First-principles data

1. an isolated pair of neutral Kr and Sr atoms, lowest electronic state found, relative to the separate atoms: scalar-relativistic PBE0 (remark: not checked against measurements) two-body interaction energy at 3.5 Å separation 0.143 eV, two-body interaction energy at 3.75 Å separation 0.081 eV, two-body interaction energy at 4 Å separation 0.042 eV